1. C$_{14}$H$_{26}$N$_2$O$_{10}$ (P1): r²SCAN+rVV10 m$_e$* at 15° from [101] 22 m_e, m$_e$* at 23° from [1$\bar{1}$0] 49 m_e
2. Bi$_2$Si$_3$O$_9$ (P6$_3$/m): r2SCAN meta-GGA shear elastic modulus 46.0 GPa, elastic modulus 109 GPa, Poisson's ratio ν 0.19, ρ 5.56 g cm⁻³, bulk modulus B 57.3 GPa, universal anisotropy factor A$_U$ 0.37
3. Mn2FeGe (P4/mmm): r2SCAN meta-GGA real part of the dielectric function at 633 nm 1.9, imaginary part of the relative permittivity at 633 nm 27
4. CdS (cadmium sulfide) (Pmmn): r²SCAN+rVV10 first-neighbor distance r(Cd–S) 2.50 angstrom
5. FeNaSe$_2$ (C2/c): r2SCAN meta-GGA energy separation to the next valence band of the same spin 0.03 eV
6. GaIn$_2$Ag$_2$ (C2/m): r2SCAN meta-GGA absorptive part of the interband relative permittivity at 3 eV 6.9, absorptive part of the interband relative permittivity at 5 eV 2.4
7. Ta$_5$HfC$_5$ (C2/m): r2SCAN meta-GGA real part of the dielectric function at 633 nm 5.5, imaginary part of the relative permittivity at 633 nm 18
8. Co$_2$NiLiF$_8$ (Cmmm): r²SCAN+U 3d orbital population per Ni atom (occupied states) 8.1, occupied Ni 3d band center relative to the Fermi level -2.67 eV, 3d orbital population per Co atom (occupied states) 6.9, occupied Co 3d band center relative to the Fermi level -4.21 eV, 2p orbital population per F atom (occupied states) 5.7, occupied F 2p band center relative to the Fermi level -4.17 eV
9. BaYCuCoO5 (P4mm): r²SCAN+U 3d orbital population per Co atom (occupied states) 6.9, Co 3d-band center vs. VBM (occupied states) -4.59 eV, 2p orbital population per O atom (occupied states) 5.1, O 2p-band center vs. VBM (occupied states) -2.69 eV
10. CsGa2Bi2 (I4/mmm): r²SCAN+rVV10 average Bader volume per Cs atom 40.1 Å³, average Bader volume per Ga atom 22.9 Å³, average Bader volume per Bi atom 42.4 Å³
11. SnRh$_5$Sc$_2$Si$_2$ (P4/mbm): r2SCAN meta-GGA L* (CIELAB colour) 75, redness (a*) 1, colour coordinate b* 6, CIELAB chroma 6
12. Ni$_3$Li$_2$F$_8$ (C2/m): HSE06 hybrid DFT magnitude of the largest Ni magnetic moment within atomic spheres 1.76 Bohr magnetons
13. ZrAl$_2$Sr$_3$O$_9$ (P$\bar{3}$m1): r2SCAN meta-GGA optical reflectivity R at 450 nm 5 %, optical reflectivity R at 550 nm 3 %, optical reflectivity R at 633 nm 2 %, optical reflectivity R at 650 nm 2 %
14. Ni$_2$N (dinickel nitride) (P4/mmm): r2SCAN meta-GGA ω$_p$ 4.98 eV, root-mean-square Fermi velocity 3.69 ×10⁵ m/s, product of electrical resistivity ρ and carrier mean free path λ 7.80 ×10⁻¹⁶ Ω m², lowest Drude plasma frequency 4.40 eV, ω$_p$,max 5.98 eV, resistivity × MFP along the best axis 5.15 ×10⁻¹⁶ Ω m²
15. SnCs$_2$OS$_2$ (C2/m): r²SCAN with spin–orbit coupling spin splitting ΔE$_{VB}$ 0.00 meV, valence-band spin-splitting strength α$_v$ 0.00 eV Å, conduction-electron spin splitting 0.00 meV, CB spin-splitting coefficient α 0.00 eV Å
16. Al$_2$ZnNb (I$\bar{4}$m2): r2SCAN meta-GGA real part of the dielectric function at 633 nm 9.8, imaginary part of the relative permittivity at 633 nm 15